First-principles data

the nonpolar orthorhombic Pbcn polymorph of HfO2 in which Gd occupies 6.25% and Ti occupies 3.12% of the metal sites while vacancies on 1.56% of the O sites maintain electroneutrality (relaxed lattice parameters and positions (zero stress), one Hf29Gd2TiO63 SQS, no configurational averaging) was studied in HSE06 on r2SCAN+rVV10 geometries (remark: not checked against measurements; 4f levels left out), where its calculated band gap (counting any defect levels) equals 4.9 eV.
Within r2SCAN+rVV10, layered hexagonal phase of GaN with a scandium cation fraction of 25%, constrained to stay flat (+2% biaxial strain relative to the wurtzite phase's (0001) plane, one Ga36Sc12N48 SQS cell) (remark: the same calculation in HSE06 missed its lab check) is found to have a calculated band gap (counting any defect levels) of 2.2 eV.
Within hybrid DFT (HSE06), Si-doped t-HfO2 (P42/nmc) at 6.25% of cation sites, with dopants filling successive neighbouring cation planes perpendicular to the polar-phase b axis (variable-cell relaxation to zero stress, Hf30Si2O64 supercell) (remark: not checked against measurements; the tetragonal cell is distorted, and is tetragonal only on average) is found to have a calculated band gap (counting any defect levels) of 6.3 eV.
the polar o-phase of HfO2 (Pca2_1) with Sn substituting 6.25% of the cations and 3.12% of the O sites left vacant without charge compensation (zero stress, one Hf30Sn2O62 SQS supercell, coherent switching path through the t-phase) was studied in HSE06 on r2SCAN+rVV10 geometries (remark: the tetragonal structure is distorted), where its calculated band gap (at the transition state) equals 3.9 eV.
Within HSE06 on r2SCAN+rVV10 geometries, the (010) 180° DW in polar Pca21-phase HfO2 (no reversal of the tetragonal pattern, polar layers displaced by half a cell, a strained -3% and b strained 0% in the plane normal to the polar axis) (remark: not checked against measurements) is found to have a calculated band gap (of a single domain, on the supercell's k-mesh) of 6.1 eV, a calculated band gap (with the walls, on the supercell's k-mesh) of 6.0 eV, a valence band edge relative to a single domain's of 0.06 eV and a conduction band edge relative to a single domain's of -0.01 eV.
the antipolar Pbca phase of HfO2 with 9.38% Si substitution on the cation sublattice (relaxed lattice parameters and positions (zero stress), one Hf29Si3O64 SQS, no configurational averaging) was studied in HSE06 on r2SCAN+rVV10 geometries (remark: not checked against measurements), where its calculated band gap (counting any defect levels) equals 5.5 eV.
Be-alloyed rock-salt MgO containing 1 Be in place of Mg per 16 formula units ((111) film, +2% epitaxial strain, Cm phase) was studied in HSE06 on r2SCAN+rVV10 geometries (remark: not checked against measurements), where its calculated band gap equals 6.1 eV.
Within DFT (r2SCAN), wurtzite GaN doped with 4.17% Sc on the cation sites (relaxed lattice parameters and positions (zero stress), one Ga46Sc2N48 SQS, no configurational averaging) (remark: the same calculation in HSE06 missed its lab check) is found to have a calculated band gap (counting any defect levels) of 2.5 eV.
Within DFT (r2SCAN), polar orthorhombic Hf0.5Zr0.5O2 with Ce substituting for 6.25% of the cations (+2% biaxial strain relative to the polar phase's (001) plane, lowest-energy orientation for this phase, one Hf15Zr15Ce2O64 SQS cell) (remark: not checked against measurements) is found to have a calculated band gap (counting any defect levels) of 2.3 eV.
Within HSE06 on r2SCAN+rVV10 geometries, ZrO2 (polar orthorhombic Pca2₁) doped with Sr on 3.12% of the cation sublattice and charge-balanced by vacancies on 1.56% of O sites (-3% biaxial strain relative to the polar phase's (001) plane, lowest-energy orientation for this phase, one Zr31SrO63 SQS cell) (remark: not checked against measurements) is found to have a calculated band gap (counting any defect levels) of 5.2 eV.
Within r2SCAN+rVV10, the (100) 180° DW in polar Pca21-phase ZrO2 (at +2% biaxial strain transverse to the polar axis, keeping the tetragonal pattern with the polar layers in register) (remark: not checked against measurements) is found to have a calculated band gap (of a single domain, on the supercell's k-mesh) of 4.4 eV, a calculated band gap (with the walls, on the supercell's k-mesh) of 4.4 eV, a valence band edge relative to a single domain's of -0.01 eV and a conduction band edge relative to a single domain's of -0.02 eV.
Within DFT (PBEsol), calcium and titanium co-doped zinc blende AlN, 16.7 at.% Ca and 16.7 at.% Ti on the cation sublattice (relaxed lattice parameters and positions (zero stress), one Al32Ca8Ti8N48 SQS, no configurational averaging) (remark: the same calculation in HSE06 missed its lab check) is found to have a calculated band gap (counting any defect levels) of 1.5 eV.
monoclinic ZrO2, space group P21/c, doped with gallium (6.25% of cation sites) and containing 1.56% compensating oxygen vacancies (+2% biaxial strain relative to the polar phase's (001) plane, lowest-energy orientation for this phase, one Zr30Ga2O63 SQS cell) was studied in HSE06 on r2SCAN+rVV10 geometries (remark: not checked against measurements), where its calculated band gap (counting any defect levels) equals 5.2 eV.
Within HSE06 on r2SCAN+rVV10 geometries, zinc blende GaN with Ti on 18.8% of the cation sites and compensating vacancies on 6.25% of the cation sites (stress-free, one quasi-random Ga36Ti9N48 cell) (remark: this method missed its lab check) is found to have a calculated band gap (counting any defect levels) of 2.6 eV.
brookite TiO2 with 4 Al for Ti and 4 Ta for Ti in 8 formula units (lowest arrangement found, stress-free, space group Pca21) was studied in HSE06 on r2SCAN+rVV10 geometries (remark: not checked against measurements; the brookite cell's phonons weren't tested), where its calculated band gap equals 5.6 eV.
t-phase ZrO2 (P42/nmc) with 12.5% Bi (cation-site basis) and 3.12% compensating O vacancies (O-site basis) (relaxed lattice parameters and positions (zero stress), one Zr28Bi4O62 SQS, no configurational averaging) was studied in DFT (r2SCAN) (remark: not checked against measurements), where its calculated band gap (counting any defect levels) equals 3.6 eV.